{"compound": "TaMn2In intermetallic", "space_group": "No. 123", "system": "ferromagnetic configuration", "method": "PBEsol", "net magnetization [μB per atom]": 0.64}
{"compound": "HNiOF", "space_group": "No. 160", "system": "moments aligned in the same direction", "method": "r2SCAN", "net magnetization [μB per atom]": 0.50}